compound  system  theory  remark  result
gas-phase dissociative attachment (e + AuCl(C$_{2}$H$_{4}$) → Cl + Au(C$_{2}$H$_{4}$)⁻, anion made up of weakly associated fragments)  -  CCSD(T)//ωB97X-D3(BJ)  not checked against measurements  thermochemical threshold energy at 0 K 2.48 eV
InGaZnO$_{4}$ in the R3m structure with 11.1% Ca occupancy of the Zn positions (dopant density 1.4×10²¹ cm⁻³)  gallium and zinc occupying different crystal layers, neutral dopant superlattice, r2SCAN cell parameters of the undoped host, SOC excluded  r²SCAN  not checked against measurements  dopant scattering potential for electrons (rms matrix element times cell volume, between states 0.73 Å⁻¹ apart and 1.51 eV from the band edge) 23 eV Å³
hydrogen-terminated Al$_{0.25}$Ga$_{0.75}$N(000$\bar{1}$) surface  reaction Mg(C5H5)2(g) + H* → MgC5H5* + C5H6(g) (exchange with a surface group; the molecule's C atom bonds to the surface group's H atom, and the rest of the molecule stays on the surface) at a surface N atom, 0.75 ML H coverage, 1.04 nm² surface cell  rev-vdW-DF2//r2SCAN+rVV10  not checked against measurements; includes a rearrangement after desorption; one random arrangement of the alloy  desorption energy of the gaseous product -0.41 eV
transition state of the gas-phase reaction HfCpCl3 + SiH3OH → Hf(OSiH3)CpCl2 + HCl  singlet path; second reactant: a molecular model of a lone silanol, in its smallest model; surface modeled: silica  ωB97X-D3(BJ)  -  H-Cl distance (forming bond) 1.39 Å; H-Cl Mayer bond order (forming bond) 0.74